{"compound": "MgSn(PO4)2", "space_group": "C2/m", "method": "r2SCAN meta-GGA", "ε(0)": 7.9}
{"compound": "Fe2O5Te", "space_group": "P21/c", "method": "r²SCAN+U and HSE06", "ε(0)": 17.3}
{"compound": "Al3YO6", "space_group": "C2/c", "method": "r2SCAN meta-GGA", "ε(0)": 10.7}
{"compound": "C8H2Mn2O6", "space_group": "R-3", "method": "r²SCAN+rVV10 and HSE06", "ε(0)": 2.8}
{"compound": "Ga4CaO7", "space_group": "C2/c", "method": "r2SCAN meta-GGA", "ε(0)": 10.0}
{"compound": "In3AgP2Te2", "space_group": "P-4m2", "method": "r²SCAN and r²SCAN+rVV10", "ε(0)": 12.9}
{"compound": "ZnAlPSe", "space_group": "R3m", "method": "r2SCAN meta-GGA", "ε(0)": 9.5}
{"compound": "VTiO3", "space_group": "R-3", "method": "PBEsol+U", "ε(0)": 24.9}
{"compound": "defect chalcopyrite In2HgTe4", "space_group": "I-4", "method": "r²SCAN and r²SCAN+rVV10", "ε(0)": 13.9, "experiment": "In2HgTe4 (defect stannite, I-42m): static permittivity 9.64 (single crystal, along c, 300 K, infrared reflectivity)"}
{"compound": "AlInBa2O5", "space_group": "Imma", "method": "r2SCAN meta-GGA", "ε(0)": 14.7}
{"compound": "BaCa2Si3O9", "space_group": "P-1", "method": "r2SCAN meta-GGA", "ε(0)": 10.0}
{"compound": "RuCa4O6", "space_group": "R-3c", "method": "PBEsol+U", "ε(0)": 17.3}